First-principles data

When polar orthorhombic (Pca21) HfO2 ((001) film at -3% biaxial strain, lowest unconstrained path found for polarization reversal in 32 formula units) is calculated with HSE06 on r2SCAN+rVV10 geometries (remark: not checked against measurements; the path passes a structure below both polar states), the polarization switching barrier is 32.4 meV per formula unit.

We ran DFT (r2SCAN) on the Si adatom on Mo/Si-terminated A15 Mo3Si(211) (ideal cut, lowest-energy termination) (remark: this method missed its lab check on pure metals' adatoms; a lower path may exist; this ideal face wouldn't be stable in equilibrium) and found that its migration energy E_m for motion along [011̄] is 1.63 eV.

We ran RPBE//rev-vdW-DF2 on CH₂CHCCH adsorbed on the Ir (211) facet (remark: the same calculation in rev-vdW-DF2 missed its lab check) and found that its binding energy to the surface (negative if bound) is -2.85 eV and its formation energy ΔE_f with respect to gaseous CH₄ and H₂ is 4.27 eV.

When the reaction MoCl5 → MoCl4* + Cl* at a full inhibitor layer of 3-hexyne (bound by hexyne → C6H9* + ½ H2; 3.4 per nm²) on bare W(110) (1.48 nm² cell, gas at 10 Pa) is calculated with transition-state theory on optB88-vdW//r2SCAN+rVV10 (remark: not checked against measurements; each molecule is taken to wait as the bound ion; from a constrained structure, not a true saddle; the adsorbed precursor is ionized, so this holds only at about one per cell; the inhibitors move aside, over an unknown barrier; the top may be a constrained point on the way into the layer; with estimated vibrations), the Arrhenius E_a of the reaction from the adsorbed state at 400 °C is 1.93 eV, the log10(k/s⁻¹) from the adsorbed state at 400 °C is -2.3 and the log10(forward TOF / s⁻¹) at 400 °C, without the back reaction is -5.1.

When a surface Rh atom (bonded to 9 Rh, and to N of the adsorbate; 0.1 Å above the adsorbate-free surface's top heavy atom; one of 3 alike) beside adsorbed atomic N on bare Rh(111) surface (coverage 1.01 per nm²) is calculated with r2SCAN+rVV10, the d_min(Rh–Rh) is 2.63 angstrom, the longest Rh–Rh bond is 2.80 angstrom and the rhodium–nitrogen bond distance to the adsorbate is 1.88 angstrom.

When the gas-phase dissociative electron attachment e⁻ + nBuSH → nPr + CH2SH⁻ (parent molecule: 1-butanethiol) is calculated with CCSD(T)//ωB97X-D3(BJ) (remark: not checked against measurements), the thermochemical threshold E_th(0 K) is 2.96 eV.

We ran DFT (r2SCAN) on an O atom (bonded to 1 In, 1 Ga and 1 Zn at 1.84 to 2.09 Å) (the lower in coupling of 2 such) in amorphous InGaZnO4 of low density (4.75 g/cm³) (defect-free, quenched sample 2) (remark: such values missed their lab check; a learned potential made the glass) and found that its ¹⁷O C_Q is -3.44 MHz and its electric-field-gradient (EFG) asymmetry η is 0.63.

We ran r2SCAN+rVV10 on an M-phase (P21/c) Hf₀.₅Zr₀.₅O₂ (011) film with 8 layers of metal ions and vacuum on both sides (Hf and Zr in alternate planes, with 3 × (O replaced by 2 F) on each face per 38 Å² cell) (remark: the same calculation in HSE06 missed its lab check; the k-mesh can miss a band edge) and found that its ionization energy (IE) from the bulk VBM to the higher of the two faces' vacuum levels is 9.68 eV and its ionisation energy I from bulk E_v at the face with lower E_vac is 9.61 eV.

When a C atom (bonded to 3 H and C) of intact adsorbed AlH3(NEtMe2) on α-cristobalite SiO₂(101) slab with single (Q3) silanols at a coverage of 4.9 nm⁻² (coverage 0.61 per nm²) is calculated with r2SCAN on r2SCAN+rVV10 geometries, the ground-state Bader charge of C is -0.04 e, the Bader charge on C in the core-hole state, including the charge of the hole is -1.12 e and the gain in QTAIM electron population of the adsorbate due to the core hole (exaggerates the charge transfer) is 0.05.

When acid-assisted Si–F hydrolysis of Si(OH)₂F-F in water (acid: H₃O⁺) (3 further explicit waters, etchant at 1 mol/L, associative path) is calculated with B3LYP-D4/C-PCM (remark: this method missed its lab check; probably too high, as the hydronium must stay beside the bond), the Gibbs free energy increase at 25 °C between the two points that define the ωB97M-V barrier is 87.7 kJ/mol.

When the aqueous oxidation of the In-P bond of In(OH)2(H2O)-PH2 (a cluster model of InP) by H2O2 with H3O⁺ (3 further explicit waters, etchant at 1 mol/L, its parts already together, multistep oxidation) is calculated with ωB97M-V/SMD//B3LYP-D4 (remark: this method missed its lab check; the change with temperature is unreliable; probably too high, as this functional overestimates saddles with a long O-O bond; the metal has fewer neighbors than in many solids, so may react far more easily than its film; the metal may hold too few waters; ωB97M-V's barriers on metals are below measured ones), the maximum Gibbs energy rise from the reactants or any on- or off-path minimum to a later transition state at 80 °C is 116.1 kJ/mol and the per-bond log10 TST rate (rate in s⁻¹) for 1 M preassociated etchant at T = 80 °C is -4.3.

We ran r2SCAN with semicore states on a Zn atom (bonded to 3 O at 1.88 to 1.92 Å) in amorphous In-Ga-Zn oxide (In:Ga:Zn = 1:3:2) (defect-free, quenched sample 3) (remark: such values missed their lab check; a learned potential made the glass) and found that its ⁶⁷Zn quadrupolar coupling constant C_Q is 53.3 MHz.

When the gas-phase dissociative ionization e⁻ + SiCl4(PMe3) → SiCl4 + PMe3⁺ + 2 e⁻ is calculated with PBE0-D3(BJ)//ωB97X-D3(BJ) (remark: not checked against measurements), the thermochemical threshold E_th(0 K) is 7.91 eV.

We ran a mean-field microkinetic model on optB88-vdW//rev-vdW-DF2 (worse than guessing on published processes) on Mo growth on Mo(110) by thermal ALD with alternating pulses of Mo(acac)3 and N₂H₄ (doses: 10 Pa for 2 s then 100 Pa for 10 s, with 5 s purges, acac: acetylacetonate) (remark: this model missed its lab check; the precursor already loosens a ligand as it lands; the model has no sink for the precursor's carbon, so any that stays limits growth; saturation is unsure, as dense layers rebuild the surface; no growth of Mo, with solid MoC favoured; that may be false, as this functional puts deposition too far uphill; not yet steady) and found that its net number of Mo atoms deposited per unit area per cycle at 400 °C is 0.0053 atoms/nm².

When non-defect Al-O bond near the interface of a-InGaZn₄O₇ covered by a-Al₂O₃ (0.9 Å into the amorphous Al2O3 from interface 1, total charge 0, reaction: Al-O + H2 → Al-H + H-O) is calculated with HISS (remark: one path at one site in one model; not checked against measurements), the transition-state energy relative to the isolated neutral site and gas-phase H₂ is 2.09 eV and the energy of the final state with respect to the neutral site plus free H₂ is 1.61 eV.

When a substitutional Ni impurity at the Si site in sinoite (N₂OSi₂) (with the pure elements as reservoirs) is calculated with hybrid DFT (HSE06) (remark: a hybrid suits this metal reservoir poorly; not checked against measurements), the energy of defect formation with the Fermi level at the gap centre is 5.06 eV, the defect charge state q (E_F at midgap) is -1 e, the charge-state +1 formation energy (E_F at the VB maximum) is 6.82 eV, the charge-state 0 formation energy (E_F at the VB maximum) is 7.26 eV, the charge-state -1 formation energy (E_F at the VB maximum) is 8.36 eV and the charge-state -2 formation energy (E_F at the VB maximum) is 11.74 eV.

We ran rev-vdW-DF2 on Mg in place of one Ru atom 2.1 Å below the Ru(0001) surface and found that its perpendicular height of magnesium measured from the outermost atoms of the clean surface is -2.07 angstrom, its off-centre displacement of the magnesium atom is 0.01 angstrom, its minimum Mg–Ru interatomic distance is 2.64 angstrom, its Bader net atomic charge Q(Mg) is 1.50 e and its largest shift in a host atom's position is 0.05 angstrom.

We ran RPBE on rescaled rev-vdW-DF2 geometries on one Ag-for-Al substitution 5.8 Å deep in RuAl(100) with Al termination (remark: the same calculation in rev-vdW-DF2 missed its lab check on pure metals) and found that its reaction energy ΔE for host + Ag(s) → Ag-substituted host + Al(s) is 3.45 eV.

We ran r2SCAN+rVV10 on perovskite SrTiO3 with 1 La for Sr and 1 Al for Ti in 4 formula units (lowest arrangement found, (111) film at -2% biaxial strain, space group P1, pseudocubic axes a ≤ b ≤ c) (remark: not checked against measurements; for one orientation of the dopants; from finite fields, so perhaps 2-3% low) and found that its a-axis high-frequency permittivity ε_∞ is 5.04, its ion-clamped dielectric constant along b is 5.16 and its ε_∞ along c is 5.11.

When the reaction HfF₃(OH)(g) + e⁻ → HfF₂(OH)⁺(g) + F(g) + 2e⁻ is calculated with B2GP-PLYP-D3(BJ)//ωB97X-D3(BJ) (remark: not checked against measurements), the thermochemical threshold E_th(0 K) is 14.38 eV.

We ran PBEsol ΔSCF on HSE06 geometries on an O atom (bonded to 2 Si at 1.59 to 1.63 Å with an angle of 127°; 1.6 Å from the defect's centre; 2.8 Å into the amorphous SiO2 from the interface at the Si face (0001) of 4H-SiC) at a Si dangling bond (backed by three O) (charge +1; 4.3 Å into the amorphous SiO2 from the interface at the Si face (0001) of 4H-SiC) in a stack of SiO₂/4H-SiC structure with polar interfaces (remark: atoms' shifts narrowly missed their lab check; one small model of the interface) and found that its core-level shift (CLS) of O 1s from its mean binding energy inside the pristine (defect-free) amorphous SiO₂ is 1.25 eV, its O 1s initial-state shift with respect to the average binding energy in the interior of the amorphous SiO₂ without the defect is 1.42 eV and its O 1s final-state shift, referenced to the mean peak position in the interior of the pristine amorphous SiO₂ is -0.17 eV.

When the (110) facet of RhAl, Al/Rh-terminated, with adsorbed N(CH₃)₂ (1.01 nm² cell) is calculated with rev-vdW-DF2, the work function for an areal density of 4.0 adsorbates per nm² is 3.50 eV, the average Bader charge per adsorbate at a coverage of 4.0 nm⁻² is -0.67 e, the work function for an areal density of 4.9 adsorbates per nm² is 3.81 eV, the average Bader charge per adsorbate at a coverage of 4.9 nm⁻² is -0.67 e, the work function for an areal density of 5.9 adsorbates per nm² is 3.77 eV and the average Bader charge per adsorbate at a coverage of 5.9 nm⁻² is -0.68 e.

We ran transition-state theory with Eckart tunneling on PW6B95-D3(BJ)//ωB97X-D3(BJ) on Rh(CH₂CHCH₂)(CO)₂ + H₂O → RhH(CH₂CHCH₂)(OH)(CO)₂ (gas phase, oxidative addition) (remark: the same calculation in ωB97M-V missed its lab check on rates; may be far slower at low pressure) and found that its decadic logarithm of the reaction rate constant in cm³ per molecule per second at 100 °C in the high-pressure limit is -39.2, its decadic logarithm of the reaction rate constant in cm³ per molecule per second at 200 °C in the high-pressure limit is -33.7, its decadic logarithm of the reaction rate constant in cm³ per molecule per second at 300 °C in the high-pressure limit is -30.2 and its decadic logarithm of the reaction rate constant in cm³ per molecule per second at 400 °C in the high-pressure limit is -27.6.

We ran hybrid DFT (HSE06) on interstitial hydrogen in amorphous indium gallium zinc oxide (In:Ga:Zn = 10:1:1) (177-atom sample no. 3) (remark: a learned potential made the glass; not checked against measurements; the RPA puts such levels lower in energy) and found that its thermodynamic transition level (+1/-1) below E_C (most favorable site per charge state, only hydride configurations at q = -1) is -1.26 eV and its E_CBM − ε(+1/-1), each charge state in its own ground-state site is -1.16 eV.